DFT results

formula	system	theory	remark	⟨B–X–B⟩ angle (B = octahedral cation, X = bridging anion) [deg]	maximum deviation of the cell angles from 90° [deg]
CaTiO3 perovskite (2 Ta_Ti + 1 Ca vacancy per 8 f.u.)	minimum-energy configuration among those sampled, fully optimized, P1 symmetry, a ≤ b ≤ c in pseudocubic notation	r²SCAN+rVV10	not checked against measurements; the perovskite cell's tilts and polarity may come from its cation order	154.1	1.1